Computed values

Task: estimate the PBEsol result for a F dopant on a S site in Pb3SSeTe (#12) (1 in 6) (remark: doubtful).
Answer: substitution energy -1.65 eV

Task: estimate the HSE06 result for a neutral Al vacancy (12-fold site) in CaMn4Al8 (Immm) (26-atom cell, from the pure elements) (remark: doubtful: it includes the strain energy of another functional's geometry).
Answer: ΔE_f -6.52 eV

Q: What does SOGGA give for Ta4Mo2C5 (#5)?
A: The calculated electronic band gap is 0.00 eV.

Task: estimate the PBEsol result for Mg2Cd3S3Se2 (#160).
Answer: calculated electronic band gap 0.92 eV

Q: What does PBEsol give for a neutral Ga vacancy (site 3 of 3) in YFe6Ga6 (Immm) (26-atom cell)?
A: The electronic DOS in a window of about ±0.4 eV centered on the Fermi energy is 0.655 states/eV per atom, the spin polarization near the Fermi level is -27.87 %, the net spin magnetization integrated over the cell is 21.45 Bohr magnetons and the largest atomic spin magnetic moment is 1.972 Bohr magnetons.

Task: estimate the HSE06 result for the (101) surface of Sc3GeN (P4/mbm) (3.5 Å film) (remark: doubtful: this k-mesh is coarse for a metal).
Answer: valence band maximum below the vacuum level 2.90 eV

Q: What does LDA give for Co2Pt2NiAl (#99)?
A: The calculated electronic band gap is 0.00 eV.

Task: estimate the MACE-MPA-0 (machine-learned potential) result for MnAlSi (#129).
Answer: bulk modulus B_0 119 GPa

Task: estimate the SOGGA result for Cu3Sn (#139).
Answer: electronic DOS in a window of about ±0.4 eV centered on the Fermi energy 0.291 states/eV per atom

Task: estimate the vdW-DF2 result for the (10-10) surface of Y3Ni2AuIn3 (#189) (6.5 Å film) (remark: doubtful: it includes the strain energy of another functional's geometry).
Answer: surface formation energy 0.96 J m⁻²

When undoped SiO2 (quartz, P3121) is measured, the band gap is 9.0 eV (approximate).
Q: What does HSE06 give for a P dopant on an O site (site 3 of 3) in SiO2 (silica) (#40) (1 in 24)?
A: The calculated maximum gap around the Fermi energy is 2.900 eV, the calculated HOMO-LUMO energy gap ΔE_HL is 2.900 eV, the net spin magnetization integrated over the cell is 1 Bohr magnetons and the largest atomic spin magnetic moment is 0.444 Bohr magnetons.

Q: What does PBEsol give for the (010) surface of ThZrTiO6 (#8) (5.8 Å film)?
A: The calculated electronic band gap is 3.21 eV.